Formula; Symmetry; Case; Method; Remark; Formation energy [eV]
In₂Sc₂La₂O; I4/mmm; neutral In vacancy, vs. pure elements, 35 atoms/cell; GGA-PBEsol; -; 2.6
La4Sn2O; P21/m; neutral La vacancy (14-fold site), 28-atom cell, from the pure elements; BEEF-vdW; doubtful: it includes the strain energy of another functional's geometry; 2.1
AlZnY₂; Amm2; neutral Zn on the Al site, vs. pure elements, 24 atoms/cell; PET-MAD-S 1.6 (machine-learned potential); -; 0.1
Cu₄Mg₂Ca; I4/mmm; neutral Ca vacancy, vs. pure elements, 28 atoms/cell; PET-OMAD-S (machine-learned potential); -; 2.8
Ba2Zn4InGe3; P-4m2; neutral N interstitial, 30-atom cell, from the pure elements; HSE06; doubtful: it includes the strain energy of another functional's geometry; 1.3
HfGeSi₂O₈; Immm; neutral Si vacancy, vs. pure elements, 48 atoms/cell; r2SCAN+rVV10; doubtful: it includes the strain energy of another functional's geometry; 13.8
Mg₄BaGe₃; P4/mmm; neutral Ge self-interstitial, vs. pure elements, 32 atoms/cell; LDA; doubtful: it includes the strain energy of another functional's geometry; 0.7
W₂TaTi; P3̄m1; neutral Ti on the W site (next to 4 Ta, 3 Ti and 1 W), vs. pure elements, 36 atoms/cell; GGA-PBEsol; -; 0.2
W3VS4Se4; Cm; neutral W vacancy (site 1 of 3), 24-atom cell, from the pure elements; r2SCAN+D3(BJ); -; 5.3
ordered CdS₀.₂₅Se₀.₂₅Te₀.₅; Pmm2; neutral S vacancy, vs. pure elements, 32 atoms/cell; LDA; -; 2.7
Ca₅Si₂Bi; Fmmm; neutral Si vacancy, vs. pure elements, 32 atoms/cell; LDA; doubtful: it includes the strain energy of another functional's geometry; 2.3
Ca₆GeO₈; Fm3̄m; neutral O vacancy (6-fold site), vs. pure elements, 30 atoms/cell; r²SCAN; -; 7.5